Calculated properties

D024 TiPd3 (P6_3/mmc); r2SCAN; root mean square Fermi velocity: 3.09 10⁵ m/s
Lu3Ni2Ir4B3 (C2); r2SCAN; root mean square Fermi velocity: 2.53 10⁵ m/s